First-principles data

At the DFT (PBEsol) level, Pb3Mg2Se2Te3 (space group Immm) shows a calculated band-gap energy of 0.87 eV.

At the MACE-MPA-0 (machine-learned potential) level, Ag3Cd2SbO6 (space group C2/m) (on the lattice of Ag3Cd2BiO6) shows a B0 of 75 GPa.